PET-OMat-S (machine-learned potential) predicts that a substitutional lanthanum impurity at the calcium site in CaTaAs2 (R-3m, no. 166) (substituted fraction x = 1/7) has a ΔE_sub of -0.44 eV.
PBEsol gives the (10-10) surface of Ti6ZnAs2 (P-62m) (17.8 Å film) a surface energy of 2.13 J m⁻².
HSE06 gives a substitutional sulfur impurity at the oxygen site in K3MoO3F3 (R3, no. 146) (substituted fraction x = 1/12) a calculated largest energy gap near the Fermi level of 3.848 eV and a calculated HOMO-LUMO gap of 3.848 eV.
HSE06 predicts that Hf substituting for Al (site 2 of 2) in D022 VAl3 (I4/mmm) (1 in 27) has a mean density of states in a window of roughly ±0.4 eV centred on E_F of 0.146 states/eV per atom.